| compound | symmetry | system | theory | remark | m<sub>e</sub>* [m0] |
|---|---|---|---|---|---|
| Ba2HfSe4 | P21/m | - | DFT (r2SCAN) | - | 0.65 |
| BiNa<sub>6</sub>K<sub>6</sub>P<sub>3</sub> | Cm | - | DFT (r2SCAN) | - | 0.13 |
| Cs2ScAlC4O12 | P-1 | - | rMS-RPBEl | doubtful | 2.06 |
| Ac2NOCl | P3m1 | - | DFT (r2SCAN) | - | 0.35 |
| WMg<sub>3</sub>N<sub>4</sub> | C2/m | (001) plane strained biaxially by +0.5% | hybrid DFT (HSE06) | - | 1.21 |
| C<sub>7</sub>H<sub>8</sub>Cl<sub>2</sub>O<sub>4</sub> | C2 | at p = 8 GPa | HSE06+D3 | - | 3.67 |
| magnesium metastannate (MgSnO<sub>3</sub>) | R32 | - | PBEsol+D3(BJ) | - | 0.24 |
| InAlCuAgSe<sub>4</sub> | I-4 | - | DFT (r2SCAN) | - | 0.09 |
| ordered GeS<sub>0.25</sub>Se<sub>0.5</sub>Te<sub>0.25</sub> | Pm | [010]–[100] shear strain: +4.5% | rev-vdW-DF2 | doubtful | 0.22 |
| HfPbSiO<sub>5</sub> | C2/c | cell parameters taken from CaHfSiO<sub>5</sub> | TASK | - | 1.27 |
| AuYOS | Cmme | - | DFT (r2SCAN) | - | 1.49 |
| Li2Pb2Se3 | C2/m | - | DFT (PBEsol) | - | 0.20 |
| C<sub>13</sub>H<sub>10</sub>N<sub>4</sub>Te<sub>5</sub> | C2 | - | r2SCAN+D3(BJ)-ATM | doubtful | 4.00 |
| NaP<sub>3</sub>O<sub>8</sub> | C2/m | - | DFT (r2SCAN) | - | 0.71 |
| C<sub>2</sub>H<sub>5</sub>N<sub>3</sub>O<sub>3</sub> | Cc | at p = 1 GPa | HISS | - | 1.91 |
| carbon tetrafluoride phase II | - | at p = 2 GPa | r2SCAN+D3(BJ) | - | 0.65 |
| PdZrHfS<sub>6</sub> | P1 | (010) plane strained biaxially by +1% | WC | doubtful | 0.41 |
| strontium nickelate (SrNiO<sub>3</sub>) | P6<sub>3</sub>mc | (11-20) plane strained biaxially by -2.25% | DFT (r2SCAN) | doubtful | 1.37 |
| anatase hafnium oxide | - | - | DFT (LDA) | - | 0.58 |
| silver gallium selenide (AgGaSe<sub>2</sub>) | Ibam | - | DFT (LDA) | - | 0.16 |
| tungsten diselenide (WSe<sub>2</sub>) | P-6m2 | - | mTASK | doubtful | 0.46 |
| NbI5 | P-1 | - | DFT (LDA) | - | 1.42 |
| bismuth tungstate (Bi<sub>2</sub>WO<sub>6</sub>) | C2/m | [010] axis strained uniaxially by -4.5% | DFT (r2SCAN) | doubtful | 1.99 |
| matlockite-type BaFBr | P4/nmm | - | WC | - | 0.51 |